MnP-type FeAs (Pnma) by DFT-r2SCAN → density ρ 7.75 g/cm³, decomposition energy (negative if stable) 0 meV atom⁻¹, E$_{coh}$ 3.87 eV/atom, N(E$_F$) 0.07 per eV per atom; vs expt.: density = 7.83 g/cm³ (298 K)
Sc$_4$ZnAl$_3$ (11$\bar{2}$3) (R$\bar{3}$m, rhombohedral) by DFT-r2SCAN → surface energy 1.6 J m⁻²